According to DFT (PBEsol), monoclinic Ge₅Si (P2₁) has a me* of 0.11 mₑ.
At the DFT (PBEsol) level, monoclinic Cd₄ZnSeSTe₃ (Cm) (remark: doubtful: the gap is so narrow that the bands may be inverted) shows a me* of 0.05 mₑ.